DFT results

SrP$_{3}$ (space group No. 12), external pressure of 3 GPa by mBJ -> onset energy of strong light absorption (abs. coeff. 10/μm) 2.123 eV, spectral reflectance at 589 nm 32.04 %, n at 589 nm 3.545, extinction coefficient at 589 nm 0.459, n at 193 nm 2.098, extinction coefficient at 193 nm 2.248
ordered K$_{1.5}$Rb$_{1.5}$H$_{2}$Cl (space group No. 5) by PBEsol+D3(BJ) -> calculated electronic band gap 3.40 eV